DFT results

Be3Ta [R-3m], (0001) slab by the study of adsorption in BEEF-vdW (on RPBE's structures) → σ_BEEF-vdW(ΔE_ads(O)) 0.46 eV
calcium ferrite-type strontium indate, (410) slab by r2SCAN+rVV10 → surface energy per unit area 1.48 J m-2
YAs15O24 [Pm] by r2SCAN → ρ 3.80 g/cm^3, energy above the lowest-energy combination of other phases 80 meV per atom, energy of cohesion 4.25 eV per atom
V7Ta3Si6 [Cm] by r2SCAN → ΔE_f -0.61 eV per atom
rock-salt zirconium monocarbide [Fm-3m] by r2SCAN → ρ 6.56 g/cm^3, energy of cohesion 7.65 eV per atom, total density of states (TDOS) at E_F 0.129 per eV per atom [experiment: density 6.63 g/cm³ (NaCl type, theoretical density), cohesive energy 360 kcal/mol]
V2AuS4 [Cm] by r2SCAN+rVV10 → interlayer sliding barrier 2.66 meV Å⁻², energy barrier for interlayer sliding at the more resistant gap if two exist 2.66 meV Å⁻²
cubic barium calcium tungstate, NM calculation by r2SCAN → ΔE_f -3.07 eV per atom
MgMoN2 [P63/mmc] by DD-RSH-CAM with spin-orbit coupling → calculated band-gap energy 1.26 eV